When Tl2PaU2Se6 (space group C2/m) is calculated with r2SCAN+rVV10, the m<sub>e</sub>* is 1.90 m₀.